First-principles data

DFT (r2SCAN) gives Cu (Fm-3m) (in biaxial tension in (110), equal strains in the plane, free along its normal) (remark: past the first instability in r2SCAN) a stiffness of the softest long-wavelength acoustic wave (at 8% biaxial strain) of -1.9 GPa, a stiffness of the softest long-wavelength acoustic wave (at 10% biaxial strain) of -6.4 GPa and a stiffness of the softest long-wavelength acoustic wave (at 16% biaxial strain) of -15.6 GPa.
DFT (r2SCAN) predicts that ruthenium aluminide (Pm-3m, No. 221) (stretched along [111] with all other stress components relaxed to a constant 4 GPa hydrostatic pressure, stress and strain in excess of their hydrostatic values) (remark: run without spin, though a magnetic state lies lower at the highest stress) has a stiffness of the softest long-wavelength acoustic wave (at 10% tensile strain) of 60.1 GPa and a stiffness of the softest long-wavelength acoustic wave (at 12.5% tensile strain) of 43.7 GPa.